| Compound | Symmetry | Theory | Remark | Enthalpy of mixing ΔH_mix from the Immm end members WMo3 and CoMo3 [meV atom⁻¹] |
|---|---|---|---|---|
| CoWMo6 | C2/m | LDA | not the ground state; doubtful: it includes the strain energy of another functional's geometry | 14.55 |